formula; space group; lab value; functional; remark; result
NiLi5O4; Aea2; -; r2SCAN; -; formation energy per atom -1.8 eV per atom
Cs2TiI6; P-3m1; -; rev-vdW-DF2; -; net magnetization 0.0 μ_B/atom
Mn4ThP2; P42/mnm; -; r²SCAN+rVV10; -; net magnetization 0.0 μ_B/atom
YAu2; P6/mmm; -; r2SCAN; -; volume per atom 22 Å³/atom
Be2Cu3F13; R-3; -; r2SCAN; the magnetic order is undecided; net magnetization 0.1 μ_B/atom
PbBa2Cl6; P31c; -; r²SCAN+rVV10; -; volume per atom 28 Å³/atom
SbTeI; P3m1; SbTeI (phase not stated): optical gap 1.25 eV (along c, E parallel to c); HSE06; -; calculated bandgap energy 1.3 eV
Rh2CaGe2; I4/mmm; -; r2SCAN; -; volume per atom 18 Å³/atom
MnNaF4; P-1; -; PBE; -; calculated E_g (direct) 1.55 eV
Au9Mg3Gd4; Pm-3m; -; PBE; -; volume per atom 21 Å³/atom
Sn2CdAg2Pd5; R-3m; -; r2SCAN; -; "ρ_calc 10.82 g/cm3; decomposition energy ΔE_d (compound minus competing phases) 45 meV per atom; cohesive energy per atom 3.75 eV per atom; density of states at the Fermi level 0.35 per eV per atom"
cubic perovskite PaBaO3; -; -; r2SCAN; -; "ρ_calc 7.64 g/cm3; decomposition energy ΔE_d (compound minus competing phases) 57 meV per atom; cohesive energy per atom 6.84 eV per atom"
3R-TaSe2; -; density 8.6 g/cm³ (3R); optB86b-vdW; -; "ρ_calc 8.53 g/cm3; density of states at the Fermi level 0.88 per eV per atom"
V4Co2Ni3Si3; Amm2; -; r2SCAN; -; "ρ_calc 6.89 g/cm3; decomposition energy ΔE_d (compound minus competing phases) 31 meV per atom; cohesive energy per atom 5.15 eV per atom; density of states at the Fermi level 0.46 per eV per atom"
NaH4BO4; C2; -; r2SCAN; -; net magnetization 0.0 μ_B/atom
BeZnS2; P3m1; -; a switching path; -; intrinsic coercive field 53.0 MV/cm